Formula  Symmetry  System  Theory  Remark  Isotropic ²⁷Al hyperfine coupling a [MHz]  Axial ²⁷Al hyperfine coupling b (A∥ = a + 2b) [MHz]
wurtzite AlN  P63mc  S on N's site next to a vacancy of Al, charge 0, spin 1, about Cs symmetry, nucleus: Al with 4 N at 1.88 to 1.89 Å, 1.89 Å from the atom with the most spin, mean of 2 alike  r²SCAN on HSE06 geometries  the isotropic part lacks core polarization  -13.2  0.54
α-Al<sub>2</sub>O<sub>3</sub>  -  Zn replacing Al neighboring an O vacancy defect, charge 0, spin 1/2, about C1 symmetry, nucleus: Al with 5 O at 1.80 to 1.96 Å, 3.33 Å from the atom with the most spin  r²SCAN on HSE06 geometries  the isotropic part lacks core polarization  30.5  5.77
baddeleyite (ZrO<sub>2</sub>)  -  Al replacing Zr neighboring Ta replacing Zr, charge +1, spin 1/2, about C1 symmetry, nucleus: Al with 6 O at 1.85 to 2.07 Å, part of the defect, 2.07 Å from the atom with the most spin  DD-PBE0 on HSE06 geometries  a lower, rearranged state exists; the isotropic part lacks core polarization  -16.7  0.87
wurtzite GaN  P63mc  Al on Ga's site next to F on N's site, charge +1, spin 1/2, about Cs symmetry, nucleus: Al with 1 F at 1.81 Å and 3 N at 1.85 to 1.86 Å, part of the defect, 3.56 Å from the atom with the most spin  PBEsol on HSE06 geometries  this charge is never the stable one; the isotropic part lacks core polarization  3.54  1.52
cubic Y2O3  Ia-3  Al on Y's site next to N on O's site, charge +2, spin 1/2, on the Y site with 6 O at a mean 2.28 Å, about C1 symmetry, nucleus: Al with 3 O at 1.78 to 1.81 Å and 1 N at 1.92 Å, part of the defect, 1.92 Å from the atom with the most spin  DD-PBE0 on HSE06 geometries  the isotropic part lacks core polarization  -27.3  -0.59
rutile SnO<sub>2</sub>  -  Al replacing Sn neighboring Al replacing Sn, charge -1, spin 1/2, about Cs symmetry, nucleus: Al with 6 O at 1.89 to 2.11 Å, part of the defect, 2.11 Å from the atom with the most spin  HSE  the isotropic part lacks core polarization  -13.6  0.86